thermal ALD of Rh on Rh(111) from Rh(EtCp)(CO)2, then CH3OH (doses: 10 Pa for 2 s then 100 Pa for 10 s, with 5 s purges) was studied in a mean-field microkinetic model on RPBE//rev-vdW-DF2 (worse than guessing on published processes) (remark: this model missed its lab check; the model has no sink for the precursor's carbon, so any that stays limits growth; unlimited, CVD-like growth from an endless supply of gas, with solid C favoured; not yet steady), where its net per-cycle Rh growth at 100 °C equals 2.8 atoms/nm², its net per-cycle Rh growth at 200 °C equals 10 atoms/nm² and its net per-cycle Rh growth at 300 °C equals 25 atoms/nm².